First-principles data

## C18H20 (P-1)
r2SCAN+rVV10 results
average Bader charge of C: -0.03 e
average Bader charge of H: 0.02 e